GGA-PBEsol predicts that the aluminum gallium nitride Al5GaN6 (space group P31m) has a unit-cell edge length a of 5.409 Å, a c lattice constant of 5.025 Å, a theoretical density of 3.764 g/cm^3, an average nearest-neighbour interatomic distance of 1.895 Å, a d_min(Al–first shell) of 1.885 Å and a longest Al–neighbour distance in the first coordination sphere of 1.903 Å.
PBE+U predicts that the gadolinium copper oxide GdCuO2 (space group Ibam) has a unit-cell edge length a of 4.771 Å, a b-axis length of 19.08 Å and a c lattice constant of 4.970 Å.